Task: estimate the r2SCAN+rVV10 result for Li_Ni in CuAl2-type Ta₂Ni in #140 (1 out of 8).
Answer: ΔE_sub 2.69 eV

Q: What does PET-OMAD-S (machine-learned potential) give for Au substituting for Cu in HfCu2 in P6/mmm (1 in 24)?
A: The ΔE_sub is -0.61 eV.